First-principles data

When LuCuOTe (P4/nmm) is calculated with HSE (remark: without LO-TO splitting), the highest phonon wavenumber at q = 0 (without LO–TO splitting) is 512 cm-1.